Simulation summary

wurtzite aluminum arsenide (space group P63mc, No. 186), Pb_Al defect, 12.5% Pb; revPBE; theoretical gap between filled and empty levels: 0.000 eV